Computed values

Q: What does r²SCAN+D3(BJ) give for ordered GaTe0.25Se0.75 (space group P63mc, hexagonal)?
A: The a-axis length is 3.840 Å and the c-axis lattice parameter is 32.58 Å.

Q: What does HSE06+D3 give for a 2D sheet of ScSeCl (space group Pmmn, orthorhombic) (1 layer)?
A: The electron affinity (EA) is 4.16 eV.

Task: estimate the MS0 result for Al substituting for Ga (12-fold site) in YCu4Ga6 (space group P-6m2) (1 in 18) (remark: doubtful: it includes the strain energy of another functional's geometry).
Answer: substitution energy E_sub -0.11 eV

Q: What does HSEsol give for ZnSe (11-20) (space group R3m, rhombohedral) (4.0 Å film)?
A: The calculated Eg^dir is 3.606 eV.
Experiment gives bulk ZnSe (zincblende, F-43m) a band gap of 2.7 eV (298 K).

Task: estimate the DFT (PBEsol) result for the (010) surface of SrWO4 (space group P2/c) (11.6 Å film).
Answer: ionization energy 6.87 eV

Task: estimate the rVV10 result for a 2D sheet of GaCl (space group C2/m, monoclinic) (2 layers).
Answer: me* 0.04 m₀

Task: estimate the BEEF-vdW result for a (100) film of Ca2Au2Zn (about 11 Å thick (on the ordered crystal's own axes), with Ba for the outermost Ca).
Answer: calculated band gap 0.00 eV

Q: What does r2SCAN meta-GGA give for Si on the Bi site in Bi4Pt3Ce3 (space group I-43d, cubic) (1 in 16) (remark: doubtful: the moment doesn't fit the electron count, so bands are partly filled on this k-mesh)?
A: The net spin magnetic moment per cell is 2.157 μ_B and the largest local spin magnetic moment μ_spin is 0.771 μ_B.

Task: estimate the HSE06 hybrid DFT result for the (11-20) surface of ZrInSeS (space group R3m) (7.2 Å film).
Answer: calculated band gap 0.00 eV

Task: estimate the AM05 result for KCs3H4S2Se2 (space group P1, triclinic).
Answer: me* 0.37 m₀

Q: What does TASK give for zinc-blende CdS?
A: The calculated largest eigenvalue gap in the neighborhood of the Fermi level is 2.548 eV and the calculated HOMO-LUMO gap is 2.548 eV.
Experimentally, it has a band gap of 2.4 eV (zincblende, 300 K, direct).

Task: estimate the rMS-RPBEl result for a neutral Ge-on-Mo antisite defect (next to 2 V) in Mo5VGe2 (space group P-4m2, tetragonal) (32-atom cell).
Answer: DOS within ~0.4 eV of EF 0.550 states/eV per atom

Q: What does HISS give for O on the F site (5-fold site) in TlFr4F5 (space group I4, tetragonal) (1 in 15) (remark: doubtful)?
A: The calculated largest eigenvalue gap in the neighborhood of the Fermi level is 3.174 eV.

Q: What does r2SCAN meta-GGA give for Ag3K2RbC6 (space group C2/m, monoclinic)?
A: The me* is 0.59 m₀.

Task: estimate the HSE06 hybrid DFT result for a neutral Se vacancy in a sheet of PdSeO3 (40-atom cell) (remark: doubtful).
Answer: ionization energy 6.44 eV

Q: What does r²SCAN+rVV10 give for GaNi2Ca (space group C2/m, monoclinic)?
A: The DOS within ~0.4 eV of EF is 0.502 states/eV per atom.